First-principles data

When AlW2 [P42/mnm] is calculated with r2SCAN, the density is 14.41 g/cm3, the formation energy ΔEcp relative to the most competing phases is 50 meV per atom, the E_coh per atom is 6.56 eV atom⁻¹ and the Fermi-level density of states is 0.46 per eV per atom.
When RhNb [P4/mmm] is calculated with r²SCAN+rVV10, the density is 10.47 g/cm3, the formation energy ΔEcp relative to the most competing phases is 1 meV per atom, the E_coh per atom is 6.71 eV atom⁻¹ and the Fermi-level density of states is 0.78 per eV per atom.
When 1:2 ordered perovskite Ta2CaBa3O9 is calculated with r2SCAN, the density is 7.21 g/cm3, the formation energy ΔEcp relative to the most competing phases is -70 meV per atom and the E_coh per atom is 6.66 eV atom⁻¹.
We ran r2SCAN on AlB2-type CrB2 [P6/mmm] and found that its density is 5.21 g/cm3, its formation energy ΔEcp relative to the most competing phases is -12 meV per atom, its E_coh per atom is 5.64 eV atom⁻¹ and its Fermi-level density of states is 0.37 per eV per atom. Experiment gives it a density of 5.22 g/cm³ (pycnometry).
We ran r²SCAN+rVV10 on SbAsTeSe2 [R3m] and found that its density is 5.97 g/cm3, its formation energy ΔEcp relative to the most competing phases is 6 meV per atom and its E_coh per atom is 2.92 eV atom⁻¹.
We ran r2SCAN on Sc3RhC4 [C2/m] and found that its density is 5.12 g/cm3, its formation energy ΔEcp relative to the most competing phases is -28 meV per atom, its E_coh per atom is 6.62 eV atom⁻¹ and its Fermi-level density of states is 0.19 per eV per atom.
When Pt2S3 [R-3m] is calculated with rev-vdW-DF2, the density is 9.01 g/cm3, the formation energy ΔEcp relative to the most competing phases is 49 meV per atom and the Fermi-level density of states is 0.24 per eV per atom.
When Al8Co2Fe [Immm] is calculated with r2SCAN, the density is 4.33 g/cm3, the formation energy ΔEcp relative to the most competing phases is 61 meV per atom, the E_coh per atom is 4.18 eV atom⁻¹ and the Fermi-level density of states is 0.19 per eV per atom.
When CuGe2As3 [Cc] is calculated with r2SCAN, the density is 5.46 g/cm3, the formation energy ΔEcp relative to the most competing phases is -12 meV per atom and the E_coh per atom is 3.44 eV atom⁻¹.
We ran r2SCAN on Ca2BiO6As [Cmc21] and found that its density is 5.20 g/cm3, its formation energy ΔEcp relative to the most competing phases is -28 meV per atom and its E_coh per atom is 4.94 eV atom⁻¹.
We ran r²SCAN+rVV10 on GaInAg2Te4 [I-4] and found that its density is 5.95 g/cm3, its formation energy ΔEcp relative to the most competing phases is 2 meV per atom and its E_coh per atom is 3.07 eV atom⁻¹.
When α-TiY2O5 is calculated with r2SCAN, the density is 4.74 g/cm3, the formation energy ΔEcp relative to the most competing phases is -20 meV per atom and the E_coh per atom is 7.13 eV atom⁻¹.
When NaAsTe2 [C2] is calculated with r²SCAN+rVV10, the density is 4.88 g/cm3, the formation energy ΔEcp relative to the most competing phases is 26 meV per atom and the E_coh per atom is 2.72 eV atom⁻¹.
When TaMoCo6 [P-6m2] is calculated with r2SCAN, the density is 11.12 g/cm3, the formation energy ΔEcp relative to the most competing phases is 73 meV per atom, the E_coh per atom is 5.23 eV atom⁻¹ and the Fermi-level density of states is 0.57 per eV per atom.
When IrNaS2 [R-3m] is calculated with r2SCAN, the density is 6.53 g/cm3, the formation energy ΔEcp relative to the most competing phases is 16 meV per atom and the E_coh per atom is 4.38 eV atom⁻¹.
When SnAgDy [P63mc] is calculated with r2SCAN, the density is 9.13 g/cm3, the formation energy ΔEcp relative to the most competing phases is -87 meV per atom and the Fermi-level density of states is 0.12 per eV per atom.